{"formula": "Mg2Si", "sg": "Fm-3m", "case": "(111) surface, film thickness 7.3 Å", "xc": "HSE06@PBE", "calculated E_g [eV]": 1.2, "measured": "bulk Mg2Si (antifluorite, Fm-3m): band gap = 0.77 eV (0 K, indirect)"}
{"formula": "Rb2NaLaF6", "sg": "I4/m", "case": "(100) surface, film thickness 9.5 Å", "xc": "HISS", "calculated E_g [eV]": 7.4}
{"formula": "Mg4HgSeTe4", "sg": "I-4", "xc": "DFT-HSE06", "calculated E_g [eV]": 2.5}
{"formula": "Ir2CoPt", "sg": "R3m", "case": "(11-20) surface, film thickness 8.1 Å", "xc": "DFT-HSE06", "calculated E_g [eV]": 0.0}
{"formula": "CdI2-type VBr2", "sg": "P-3m1", "case": "sheet, thickness of 2 layers", "xc": "GW (G0W0@r2SCAN)", "remark": "not the ground state", "calculated E_g [eV]": 4.3}
{"formula": "V5W2Cr", "sg": "I4/mmm", "case": "(100) surface, 8.5 Å film", "xc": "DFT-PBEsol", "calculated E_g [eV]": 0.0}
{"formula": "Au2Sn", "sg": "I4/mmm", "case": "(001) surface, film thickness 12.7 Å", "xc": "r2SCAN+SOC", "calculated E_g [eV]": 0.0}
{"formula": "Ti3Cu2", "sg": "I4/mmm", "xc": "HISS", "calculated E_g [eV]": 0.0}